Calculated properties

hybrid DFT (HSE06) run on Al2TaNbO8 (P2, monoclinic) finished: median photon energy of the optical transitions = 10.26 eV
SevenNet-l3i5 (machine-learned potential) run on CaBiSbO4 (Cm, monoclinic) finished: V/N = 17.4 Å3/atom
hybrid DFT (HSE06) run on Zr2ZnSi (Amm2, orthorhombic), (010) facet, slab thickness = 5.7 Å (remark: doubtful: it includes the strain energy of another functional's geometry) finished: surface energy per unit area = 2.27 J/m²
r2SCAN+rVV10 run on Rh2Pt4In5Sn3 (Pm) finished: density of states within about 0.4 eV of the Fermi energy = 0.439 states/eV per atom
SCAN+rVV10 run on RbTiSe2, thin (001)-oriented layer, slab thickness of about 8 Å, indexed in the ordered cell, Se atoms nearest the surface replaced with Te finished: net magnetization = 0.25 μB per atom
r2SCAN+rVV10 run on Cr3Mn3O8 (C2/m), Ta substituting for Cr (site 1 of 2), 1 in 6 (remark: not the ground state) finished: net spin magnetisation per cell = 45 μB, maximum local spin moment = 4.297 μB
hybrid DFT (HSE06) run on Zn5S2SeTe2 (I-4m2, tetragonal), (100) facet, slab thickness = 4.0 Å finished: E_vac − E_VBM = 5.65 eV
hybrid DFT (HSE06) run on TaIr7 (Fm-3m, cubic), neutral tantalum-on-iridium antisite defect (Ta_{Ir}) (next to 10 Ir and 2 Ta), simulation box of 32 atoms finished: density of states within about 0.4 eV of the Fermi energy = 0.559 states/eV per atom